Calculated properties

amorphous InGaZnO4 with a low mass density of 4.75 g cm⁻³, Ga atom (bonded to 4 O; 3.67 Å from the defect) at an O vacancy (charge 0; the missing O was bonded to 3 In and 1 Ga; nearest metals In at 2.0 Å, Ga at 2.0 Å, In at 2.2 Å, In at 2.5 Å and Zn at 3.5 Å) by DFT (r2SCAN) (remark: not checked against measurements; a learned potential made the glass; with the core hole its sign may differ) => Ga 1s binding energy shift in the initial-state approximation, relative to the Ga mean in the pristine film -0.72 eV, initial-state ΔBE(Ga 1s) vs. the same atom without the defect -0.02 eV